formula & space group & case & functional & remark & result \\
\hline
O2Si & C2/c & uniaxial strain ∥ [001]: +3% & non-SCC DFTB (tight binding) & - & E(ε) − E(0) 1.502 meV/atom; uniaxial stress σ (positive in tension) 1.178 GPa \\
Co3Fe2Ni3 & Pmmm & uniaxial strain ∥ [100]: +1.2% & PET-OMat-S (machine-learned potential) & - & E(ε) − E(0) 0.589 meV/atom; uniaxial stress σ (positive in tension) 1.438 GPa \\
BiSb3SeTe5 & R3m & uniaxial strain ∥ [1-100]: +1.5% & PET-MAD-S 1.6+D3(BJ) (machine-learned potential) & - & E(ε) − E(0) 1.012 meV/atom; uniaxial stress σ (positive in tension) 0.661 GPa \\
B4Co2NiPt & Pm & (100)-plane biaxial strain: -1% & PET-OMat-S (machine-learned potential) & - & E(ε) − E(0) 1.925 meV/atom; avg. in-plane stress (+ = tension) -3.644 GPa \\
As6SbSn5 & Cm & (100)-plane biaxial strain: +1% & SCAN & doubtful: it includes the strain energy of another functional's geometry & E(ε) − E(0) 4.023 meV/atom \\
BiSbSTe2 & - & sheet, +0.5% biaxial strain in its plane & revPBE & - & E(ε) − E(0) 0.425 meV/atom; average in-plane stress (tensile positive) 0.404 N/m \\
AsIn2P & F-43m & (001)-plane biaxial strain: -0.8% & PET-OMat-S+D3(BJ) (machine-learned potential) & - & E(ε) − E(0) 0.896 meV/atom; avg. in-plane stress (+ = tension) -0.645 GPa \\
ZrSnSSe3 & P3m1 & +2% biaxial strain in the (0001) plane & CHGNet 0.3.0+D3(BJ) (machine-learned potential) & - & E(ε) − E(0) 2.997 meV/atom; avg. in-plane stress (+ = tension) 0.977 GPa \\
BiO6Pb2Ta & R-3 & uniaxial strain ∥ [11-20]: +2% & MACE-MPA-0 (machine-learned potential) & - & E(ε) − E(0) 1.552 meV/atom; uniaxial stress σ (positive in tension) 1.635 GPa \\
fluorite-type CoSi2 & - & [001]–[110] shear strain: +4.5% & GFN1-xTB (tight binding) & - & E(ε) − E(0) 4.934 meV/atom; shearing stress 2.475 GPa \\
hexagonal BN & - & (0001) biaxial strain, ε_∥ = +1.5%, ε_⊥ = 0 & rev-vdW-DF2 & - & E(ε) − E(0) 12.81 meV/atom; avg. in-plane stress (+ = tension) 15.10 GPa \\
BaHf2O6Sr & P4/mmm & uniaxial strain ∥ [110]: +1% & PET-OMAD-S+D3(BJ) (machine-learned potential) & - & E(ε) − E(0) 1.041 meV/atom; uniaxial stress σ (positive in tension) 2.402 GPa \\
IrNiSi2Ti2 & P21/m & uniaxial strain ∥ [001]: +0.75% & PET-OMat-S (machine-learned potential) & - & E(ε) − E(0) 0.491 meV/atom; uniaxial stress σ (positive in tension) 1.550 GPa \\
In3Te2S & P-3m1 & -0.75% biaxial strain in the (0001) plane & MACE-MPA-0 (machine-learned potential) & - & E(ε) − E(0) 0.575 meV/atom; avg. in-plane stress (+ = tension) -0.431 GPa \\
GeLi4O4 & P-1 & (001)-plane biaxial strain: +1% & DFT (PBEsol) & - & E(ε) − E(0) 0.665 meV/atom; avg. in-plane stress (+ = tension) 1.458 GPa \\
C4Ta3Ti & Pmmm & ε = +3% along [010], all other strain components zero & PET-MAD-S 1.6 (machine-learned potential) & - & E(ε) − E(0) 16.17 meV/atom; uniaxial stress σ (positive in tension) 15.23 GPa \\